Computed values

crystal	symmetry	system	functional	result
BiMnS3	No. 12	ε_biax = +1.5% in the (010) plane	rev-vdW-DF2	largest atomic spin magnetic moment 2.585 μB; strain-induced change in total energy 1.371 meV/atom; ⟨σ∥⟩ (tension positive) 0.763 GPa
Mg2MnIr5B2	No. 127	-	PBE	largest atomic spin magnetic moment 2.920 μB